DFT results

## aqueous AlCl2(H2O)-NH2 + OH⁻ reaction (Al–N cleavage, AlN cluster model), hydrolysis reaction, 3 additional explicit waters, etchant concentration 1 mol/L
ωB97M-V/C-PCM//B3LYP-D4 results
remark: this method missed its lab check; the change with temperature is unreliable; the metal has fewer neighbors than in many solids, so may react far more easily than its film; the metal may hold too few waters; ωB97M-V's barriers on metals are below measured ones
log10(k_Eyring/s⁻¹) per bond at 80 °C with 1 mol/L etchant: 8.6

## HF attack on a Ti(OH)F2-OTi(OH)3 cluster representing TiO2 with Ti–O bond rupture in aqueous medium, with 3 extra explicit water molecules and 1 M etchant, route where the new group first attaches to the metal
r²SCAN-D4/SMD//B3LYP-D4 results
remark: this method missed its lab check; the change with temperature is unreliable; rough, as its top isn't a saddle; the metal has fewer neighbors than in many solids, so may react far more easily than its film; the metal may hold too few waters; ωB97M-V's barriers on metals are below measured ones; forms with a further bridge, which can be much lower, were left out
log10(k_Eyring/s⁻¹) per bond at 80 °C with 1 mol/L etchant: 1.9

## wet-etch step in which H3PO4(aq) and H3O⁺(aq) together cleave the B-O bond of BF2-OSi(OH)3 (model cluster for borosilicate glass), associative mechanism, 3 additional explicit waters, preformed etchant complex at 1 mol/L
r²SCAN-D4/SMD//B3LYP-D4 results
remark: this method missed its lab check; the change with temperature is unreliable
lg(k/s⁻¹) per bond from Eyring theory at 80 °C and c(preassociated etchant) = 1 mol/L: 5.5
lg(k/s⁻¹) per bond from Eyring theory at 160 °C and c(preassociated etchant) = 1 mol/L: 5.5

## Ge–Si bond oxidation by aqueous H2O2/HCl in the GeH(SiH3)(OH)-SiH3 cluster model of SiGe, 3 additional explicit water molecules, 1 M preassociated etchant, stepwise oxidation
ωB97M-V/C-PCM//B3LYP-D4 results
remark: this method missed its lab check; the change with temperature is unreliable; ωB97M-V's barriers for Ge and SiGe are far above those from measured etch rates
lg(k/s⁻¹) per bond from Eyring theory at 80 °C and c(preassociated etchant) = 1 mol/L: -1.7